Computed values

Compound & System & Functional & Remark & Result \\
\hline
surface decomposition of TaBr4* to TaBr3* + Br* on the Si termination of TaSi2(10-12) & - & RPBE//rev-vdW-DF2 & this method puts whole depositions too far uphill; the surface itself rearranges & reaction energy for separately adsorbed reactants and products -0.58 eV \\
gaseous ZrI4⁻ & doublet, anion of: zirconium tetraiodide & ωB97X-D3(BJ) & - & distance from the zirconium centre to a ligand iodine atom 2.734 Å; smallest angle subtended at zirconium by two bonded iodine atoms 105 °; largest ∠I–Zr–I 117 ° \\
clean wurtzite ZnO(10-10) & Cl atom (in Cl3Hf; bonded to Hf, and to Zn of the surface; one of 2 alike) of the adsorbed product of the step HfCl4 → HfCl3* + Cl*, adsorbate coverage of 0.75 per nm² & HSE06 ΔSCF on r2SCAN+rVV10 geometries & not checked against measurements; the product may have lower forms & EB(Cl 2p3/2) − EB(Cl 2p3/2, Cl bonded to Hf in HfCl4 gas) -1.58 eV \\
clean Cu(111) & ordered monolayer of the phosphonic acid C12H27O3P (R-PO(OH)2 → RPO3* + H2, R = dodecyl) & r2SCAN+rVV10 on rev-vdW-DF2 geometries & not checked against measurements; a small difference, which magnifies errors; at one density or more, includes a rearrangement of the surface; at one density or more, without spin, though the layer may be magnetic & reaction energy per additional molecule as coverage goes from 4.55 to 5.21 nm⁻² (negative if favourable) 1.4 eV \\
reduced-density amorphous InGaZnO4 (ρ = 5.24 g cm⁻³) & In atom (neighbours O at 2.01, 2.06, 2.06 and 2.15 Å; nearest metal Zn at 3.00 Å; 5.1 Å from the defect) at an O vacancy (charge +1; the missing O was bonded to 2 Ga and 2 Zn; nearest metals Ga at 1.7 Å, Ga at 1.9 Å, Zn at 2.5 Å, Zn at 3.3 Å and Zn at 3.7 Å) & r²SCAN & not checked against measurements; a learned potential made the glass; this method's Ga and In couplings were 30 to 70% too small in two measured radicals; the isotropic part lacks core polarization; this form is never the stable one in HSE06 & isotropic hyperfine parameter a for In-115 164 MHz; smallest-magnitude eigenvalue of the In-115 hyperfine matrix 157 MHz; intermediate-magnitude principal value of the ¹¹⁵In hyperfine tensor 158 MHz; principal value of A(¹¹⁵In) with the largest magnitude 175 MHz \\
single N-for-O substitution in an amorphous oxide with cation composition In:Ga:Zn = 3:1:1 & O site with Ga–O = 2.00 Å and In–O = 2.19, 2.32, 2.34 Å before defect formation & HSE06 (relaxed in HSE06) & a learned potential made the glass; not checked against measurements, and a related check on crystals missed; one site in one model & charge-state transition level (0/1+) under the CBM 0.70 eV; charge-state transition level (1−/0) under the CBM 0.93 eV; charge-state transition level (1−/1+) referenced to the VBM 1.67 eV; charge-state transition level (0/1+) referenced to the VBM 1.79 eV; charge-state transition level (1−/0) referenced to the VBM 1.56 eV \\
CH2CHCHC adsorbed on tetragonal MoSi2(110) with mixed Mo/Si termination & - & r2SCAN+rVV10//rev-vdW-DF2 & the same calculation in rev-vdW-DF2 missed its lab check & formation energy w.r.t. CH4(g) + H2(g) 3.89 eV \\
amorphous SiBCN (hydrogen content 8 at.%, cell composition Si28B24N54C8H10) & reaction B-N + H2 → B-H + H-N of one molecule with one B-N bond, at one 1.44 Å bond picked for a low product, with the attacked B bonded to 2 N and 1 C, and the leaving N to 1 H and 2 B at angles of 104° and 114° to the bond & transition-state theory on r2SCAN+rVV10 & not checked against measurements; the glass is a bond-switching model; this glass's gap and easiest reactions may be those of defects; a higher saddle may lie on the way; no tunnelling or back reaction & lg k at 400 °C (rate constant k in s⁻¹, reactant molecule already beside the bond) 0.8; log₁₀ k_eff (effective rate per bond in s⁻¹, equilibrium with 1 bar gas, 400 °C) -5.6; lg k at 900 °C (rate constant k in s⁻¹, reactant molecule already beside the bond) 5.3; log₁₀ k_eff (effective rate per bond in s⁻¹, equilibrium with 1 bar gas, 900 °C) -0.5 \\